DFT results

MnP-type ZrTe, 3d core orbital of tellurium, reference: NiTe2, in space group 164 by r²SCAN => Fermi-referenced E<sub>B</sub> 573.27 eV, core-level binding energy shift 0.65 eV, initial-state contribution to the core-level shift 0.00 eV, final-state contribution to the core-level shift 0.65 eV
TaW14Mo (Cmmm), W 4f core level, reference: tungsten, in space group 229 by r²SCAN => Fermi-referenced E<sub>B</sub> 31.29 eV, core-level binding energy shift -0.11 eV, initial-state contribution to the core-level shift -0.11 eV, final-state contribution to the core-level shift 0.00 eV